Q: What does HSE06 give for NiPtSb2Sc2 in P-4m2, no. 115 (remark: doubtful: it includes the strain energy of another functional's geometry)?
A: The ΔH_mix relative to ScPtSb (F-43m) and ScNiSb (F-43m) is 15.90 meV/atom.